DFT results

Task: estimate the r2SCANh result for trigonal Ag₁₂GaIr₁₁S₂₄ (P3̄m1).
Answer: magnetic moment per atom 0.0 μB/atom

Q: What does r2SCAN+rVV10 give for the (1-11) surface of Hg10GeTcSe4S8 (P1) (remark: perhaps lowered by a distortion)?
A: The surface energy per unit area is 0.3 J/m2.

Q: What does r2SCAN+rVV10 give for orthorhombic Zn₄GeTe₅ (Imm2)?
A: The volumetric mass density is 5.42 g/cm3, the ΔE vs. competing phases is 100 meV per atom and the atomisation energy per atom is 2.67 eV atom⁻¹.

Task: estimate the r²SCAN result for monoclinic Ca₂TiSiO₆ (P2₁/c).
Answer: volumetric mass density 4.13 g/cm3, ΔE vs. competing phases 69 meV per atom and atomisation energy per atom 6.35 eV atom⁻¹

Q: What does r2SCAN+rVV10 give for Ta3Ir4Al2Sb3 (P-42m)?
A: The ΔE_f is -0.6 eV atom⁻¹.

Task: estimate the r2SCAN+rVV10 result for orthorhombic Cs₂Th₂Se₅ (Cmc2₁).
Answer: magnetic moment per atom 0.0 μB/atom

Task: estimate the DD-RSH-CAM with spin-orbit coupling result for monoclinic ordered Hg₀.₅Cd₀.₅SiAs₂ (Pc).
Answer: calculated difference between the lowest direct and fundamental band gaps (E_dir − E_g) in DD-RSH-CAM 0.00 eV

Task: estimate the r²SCAN result for trigonal Sr₄Ag₇S₈ (P3m1).
Answer: magnetic moment per atom 0.0 μB/atom